First-principles data

Mg2ZrRh (F-43m, No. 216), neutral vacant Rh site, 32-atom cell by DFT-r2SCAN → electronic density of states near the Fermi level (within about 0.4 eV) 0.736 states/eV per atom
Li3Tl (Fm-3m, No. 225), Ge substituting for Tl, 1 in 8 by MS1 → electronic density of states near the Fermi level (within about 0.4 eV) 0.366 states/eV per atom
LaFeSi3 (I4mm, No. 107), neutral Fe self-interstitial, 25-atom cell by v2-sregTM (remark: doubtful: the average over energy may be far from the value at the Fermi level itself, and can even change the other way) → electronic density of states near the Fermi level (within about 0.4 eV) 0.494 states/eV per atom
rock-salt yttrium monosulphide, Se substituting for S, 6.25% Se by DFT-PBEsol → electronic density of states near the Fermi level (within about 0.4 eV) 0.453 states/eV per atom